First-principles data

Task: estimate the r2SCAN with HSE06 band edges result for V_O in SrLaGa3O7 (space group Cmm2, #35) (4d site at (0.15, 0, 0.81)) (remark: further charges may be stable).
Answer: unpaired electrons (charge +2) 0.00, unpaired electrons (charge +1) 1 and unpaired electrons (charge 0) 0.00

Task: estimate the r2SCAN with HSE06 band edges result for W on Ta's site in NaBa3TaO6 (space group R-3c).
Answer: unpaired electrons (charge +1) 0.00, unpaired electrons (charge 0) 1, unpaired electrons (charge -1) 2 and unpaired electrons (charge -2) 3

Task: estimate the r2SCAN with HSE06 band edges result for V_F in SrZrF6 (space group Cmme, #67) (Wyck. 16o, x/a = 0.19, y/b = 0.13, z/c = 0.74).
Answer: unpaired electrons (charge +1) 0.00, unpaired electrons (charge 0) 1 and unpaired electrons (charge -1) 0.00

Task: estimate the r2SCAN with HSE06 band edges result for V_Rh in LaRhO3 (space group Pnma, #62) (remark: further charges may be stable).
Answer: unpaired electrons (charge -2) 1 and unpaired electrons (charge -3) 0.00

Task: estimate the r2SCAN with HSE06 band edges result for C_P in hexagonal Li3P (space group P63/mmc, #194).
Answer: unpaired electrons (charge +1) 2, unpaired electrons (charge 0) 1 and unpaired electrons (charge -1) 0.00

Q: What does r2SCAN with HSE06 band edges give for V_Ti in Pb5Zr2Ti3O15 (space group Pmm2, #25) (Wyck. 2h, x/a = 0.5, y/b = 0.31, z/c = 0.45)?
A: The unpaired electrons (charge +1) is 1, the unpaired electrons (charge 0) is 2 and the unpaired electrons (charge -4) is 0.00.

Task: estimate the r2SCAN with HSE06 band edges result for Ag_Sb in AgGeSbO5 (space group C2/c, #15) (remark: further charges may be stable).
Answer: unpaired electrons (charge 0) 0.00, unpaired electrons (charge -1) 1 and unpaired electrons (charge -2) 0.00

Q: What does r2SCAN with HSE06 band edges give for Cu_i in ilmenite-type CuVO3 (space group R-3, #148)?
A: The unpaired electrons (charge +1) is 0.00 and the unpaired electrons (charge 0) is 1.

Task: estimate the r2SCAN+rVV10 with HSE06 band edges result for V_S in CsDyS4 (space group P4/nbm, #125).
Answer: unpaired electrons (charge 0) 0.00, unpaired electrons (charge -1) 1 and unpaired electrons (charge -2) 0.00

Task: estimate the r2SCAN with HSE06 band edges result for F_O in LiC2O2 (space group C2/m, #12) (atomic position 4i: 0.19, 0, 0.13).
Answer: unpaired electrons (charge +1) 0.00, unpaired electrons (charge 0) 1 and unpaired electrons (charge -1) 0.00

Task: estimate the r2SCAN with HSE06 band edges result for C_O in Ge(SO3)2 (space group P21/c, #14) (Wyckoff 4e, x = 0.28, y = 0.17, z = 0.97).
Answer: unpaired electrons (charge +4) 0.00, unpaired electrons (charge +1) 1, unpaired electrons (charge 0) 0.00, unpaired electrons (charge -1) 1 and unpaired electrons (charge -2) 0.00

Q: What does r2SCAN with HSE06 band edges give for Ti on Ga's site in Ga4TiO8 (space group C2/m) (site 4i at 0.24 0 0.64) (remark: further charges may be stable)?
A: The unpaired electrons (charge +1) is 0.00 and the unpaired electrons (charge 0) is 1.

Q: What does r2SCAN with HSE06 band edges give for Mg_Cu in SrCuInS3 (space group P21/m, #11) (remark: further charges may be stable)?
A: The unpaired electrons (charge +1) is 0.00 and the unpaired electrons (charge 0) is 1.

Q: What does r2SCAN with HSE06 band edges give for F_O in Cd4Al6MoO16 (space group I-43m, #217) (8c position, (x, y, z) = (0.11, 0.11, 0.11))?
A: The unpaired electrons (charge +1) is 0.00, the unpaired electrons (charge 0) is 1 and the unpaired electrons (charge -1) is 0.00.

Task: estimate the r2SCAN with HSE06 band edges result for Cu on Si's site in Tb3CuSiSe7 (space group P63) (remark: further charges may be stable).
Answer: unpaired electrons (charge 0) 3, unpaired electrons (charge -2) 1 and unpaired electrons (charge -3) 0.00

Q: What does r2SCAN with HSE06 band edges give for Si_i in Na2BeSiO4 (space group P21/c, #14)?
A: The unpaired electrons (charge +4) is 0.00, the unpaired electrons (charge +2) is 0.00, the unpaired electrons (charge 0) is 0.00 and the unpaired electrons (charge -1) is 1.